First-principles data

| Crystal | Symmetry | System | Theory | z − z(unrelaxed terrace) [Å] | d_min(Se-Cu) [Å] |
|---|---|---|---|---|---|
| Cu (copper) | Fm-3m, #225 | atomic Se adsorbate on the (111)-oriented surface, unreconstructed stepped (332) surface, 11.7 Å wide terraces, close-packed B steps with triangular microfacets, Se adsorbed in fcc hollows at the terrace center every 7.6 Å parallel to the step, each bound to 3 terrace Cu | PBEsol | 1.74 | 2.32 |